Calculated properties

overall reaction MoBr₄(g) + 2 Al(CH₃)₃(g) → Mo(s) + 2 Al(CH₃)Br₂(g) + 2 C₂H₆(g); CCSD(T) with measured sublimation enthalpies; heat of reaction at 298 K (ΔH) -5.68 eV
the reaction Ru(cymene)(chd)(g) → Ru(s) + cyclo[C(C(CH2)(CH3))CHCHC(CH3)CHCH](g) + C6H6(g) + 2 H2(g), chd: 1,3-cyclohexadiene, cymene: p-cymene; CCSD(T) with measured sublimation enthalpies; heat of reaction at 298 K (ΔH) 0.56 eV
reaction 1/2 [RhCl(CO)2]2(g) + 1/4 Si2H6(g) → Rh(s) + 1/2 SiCl2(g) + 2 CO(g) + 3/4 H2(g); ωB97M(2) with measured sublimation enthalpies (remark: the same calculation in ωB97M-V missed its lab check); heat of reaction at 298 K (ΔH) 1.02 eV